Simulation summary

wurtzite MgSe, -1% (0001) biaxial strain
functional: PBEsol
lowest Γ-point phonon frequency excluding acoustic modes (imaginary reported as negative): 51.85 cm^-1
average high-frequency dielectric constant: 4.754
n∞ (orientational average): 2.180
refractive index difference ne − no: 0.029
experiment: unstrained MgSe (phase not stated): refractive index = 2.42 (at 589 nm); unstrained MgSe (rock-salt, Fm-3m): electronic permittivity = 5.95

B3 Ga1 P4 [P3m1, No. 156]
functional: LDA
N(E) within ~0.2 eV of EF: 0.107 states/eV per atom

Al3 Pt1 Sr1 [I4mm, No. 107]
functional: vdW-DF3-opt1
N(E) within ~0.2 eV of EF: 0.455 states/eV per atom

Co5 Mn1 [P-62m, No. 189]
functional: PET-OMat-S (machine-learned potential)
average volume per atom: 10.8 Å³ per atom

ordered Hg0.25Cd0.75Te [Amm2, No. 38], keeping the HgZn3Te4 lattice
functional: DD-RSH-CAM
theoretical bandgap: 1.62 eV
experiment: Hg0.25Cd0.75Te (alloy, F-43m): optical gap = 1.15 eV (film, electrodeposited as x = 0.72, annealed at 300 C with Hg loss, optical absorption)

ordered Cd0.25Zn0.75Se0.25S0.5Te0.25 [Cm, No. 8]
functional: OFR2
average volume per atom: 23.4 Å³ per atom

Fr2 I5 P1 [I4mm, No. 107]
functional: BEEF-vdW
E_f: -0.99 eV/atom

ordered ZnS0.25Te0.75 [I-42m, No. 121]
functional: Stillinger-Weber (force field)
modulus of rigidity (Hill average): 28.84 GPa
isotropic Young's modulus in the Voigt–Reuss–Hill (VRH) scheme: 76.90 GPa
C11: 106.0 GPa
C12: 61.43 GPa
C13: 62.62 GPa
C33: 106.3 GPa

Ag1 K1 S2 Zn1 [P2/c, No. 13]
functional: r2SCAN+D4+SOC
average volume per atom: 23.8 Å³ per atom

YMoN3 [Pmc21]
functional: PBEsol
lowest Γ-point phonon frequency excluding acoustic modes (imaginary reported as negative): 99.13 cm^-1
average high-frequency dielectric constant: 10.37
n∞ (orientational average): 3.220

As2 La1 Ni1 Pd1 [I-4m2, No. 119], +1.5% (110) biaxial strain
functional: HISS
remark: without LO-TO splitting
highest phonon wavenumber at q = 0 (without LO–TO splitting): 227 cm^-1

Ba1 Si1 Te3 [P-1, No. 2]
functional: r2SCAN+D4
theoretical Eg^dir: 1.337 eV